BaAgF5 (P-1)
functional: DFT-HSE06
ε∞: 2.70
real part of the refractive index: 1.64
Δn: 0.238
below-gap reflectance: 0.059
electronic dipole polarizability: 9.22 Å³ per formula unit

yuanjiangite (AuSn), Sn 3d level, reference: white tin, in space group 141
functional: DFT-r2SCAN
EB referred to the Fermi level: 485.21 eV
core-level shift: 0.31 eV
core-level binding energy shift due to initial-state effects: 0.21 eV
final-state contribution to the core-level shift: 0.09 eV

SnIrS (P2_1/c, No. 14), for T = 300 K
functional: DFT-r2SCAN
phonon frequency at 50% of cumulative κ_lat (grain size 100 nm): 67 cm^-1
phonon frequency at 90% of cumulative κ_lat (grain size 100 nm): 111 cm^-1

Na2TiOS2 (P21/c), holes
functional: HSE06+SOC
Seebeck coefficient S at T = 600 K and doping concentration 1e+18 cm⁻³: 775 μV K⁻¹
Seebeck coefficient S at T = 600 K and doping concentration 1e+19 cm⁻³: 577 μV K⁻¹
Seebeck coefficient S at T = 600 K and doping concentration 1e+20 cm⁻³: 379 μV K⁻¹
Seebeck coefficient S at T = 600 K and doping concentration 1e+21 cm⁻³: 188 μV K⁻¹

Ba3YB9O18 (P6_3/m, No. 176)
functional: DFT-HSE06
ε∞: 2.75
real part of the refractive index: 1.66
Δn: 0.113
below-gap reflectance: 0.061
electronic dipole polarizability: 33.4 Å³ per formula unit

NaNbO2F2 (P21/c), electrons
functional: HSE06+SOC
maximum power factor per unit relaxation time (PF/τ) at 300 K: 21 ×10¹⁰ W/(m K² s)
maximum power factor per unit relaxation time (PF/τ) at 600 K: 33 ×10¹⁰ W/(m K² s)
maximum power factor per unit relaxation time (PF/τ) at 900 K: 41 ×10¹⁰ W/(m K² s)

Y2NiCu (Amm2, No. 38)
functional: DFT-r2SCAN
temperature coefficient of resistivity at 300 K: 0.35 % per K
electrical resistivity at 77 K: 4.4 micro-ohm cm
ρ_wire (8 nm, 300 K, best of three axes): 29 micro-ohm cm
current-weighted average electron MFP ⟨ℓ⟩ at 300 K: 6.6 nm
Drude scattering time τ at 300 K: 13 fs
carrier thermal conductivity at 300 K according to the Wiedemann–Franz law: 30 W/mK

LaAg5F8 (I-4m2, No. 119)
functional: DFT-r2SCAN
remark: has imaginary modes
ε∞: 3.29
lattice contribution to the static dielectric constant: 7.52
real part of the refractive index: 1.82
Δn: 0.007
below-gap reflectance: 0.084
electronic dipole polarizability: 22.1 Å³ per formula unit